Computed values

| compound | symmetry | case | theory | result |
|---|---|---|---|---|
| In2W3O12 | Pbcn | - | r2SCAN | formation energy -2.17 eV/atom |
| Pt5Al7 | Amm2 | - | MACE-MPA-0 (machine-learned potential) | formation energy -0.74 eV/atom |
| Al3B3N5As | Cm | - | r2SCAN+D3(BJ) | volume 12.4 Å³/atom |
| Ti5Mo4Ni | P4/mmm | - | PBEsol | formation energy -0.14 eV/atom |
| Cs2TaBr6 | Fm-3m | - | SevenNet-l3i5 (machine-learned potential) | longitudinal speed of sound in a polycrystal 1.727 km/s; transverse speed of sound in a polycrystal 0.868 km/s; elastic Debye temperature 85.83 K |
| Ta2ZnC | R-3m | on the lattice of Mo2ZnC | PET-OMAD-S (machine-learned potential) | elastic constant C44 132.4 GPa; Poisson's ratio (Hill average) 0.289; longitudinal speed of sound in a polycrystal 5.367 km/s; transverse speed of sound in a polycrystal 2.925 km/s; elastic Debye temperature 412.8 K |
| Hf5TaAg2 | P-4m2 | +2.4% uniaxial strain along [001] | r2SCAN+SOC | calculated band gap 0.00 eV |
| SrPb4O5 | C2/m | - | MACE-MPA-0 (machine-learned potential) | lowest optical phonon at the zone centre (negative if imaginary) 22.31 cm⁻¹ |
| C5H6N2O5 | P-1 | at 3 GPa | LDA | calculated band gap 2.13 eV |
| Li2CaZrAs4 | P4mm | +1.5% biaxial strain in the (110) plane | optB88-vdW | density of states within about 0.2 eV of the Fermi level 0.342 states/eV per atom; energy relative to the unstrained cell 3.069 meV/atom; mean in-plane stress, positive in tension 1.663 GPa |
| Ta3FeCo7Sn | R3m | at 12 GPa | PBEsol | change in volume -4.437 % |
| Zr4O4TeS3 | I4mm | - | HSE06+D3(BJ) | calculated band gap 1.75 eV |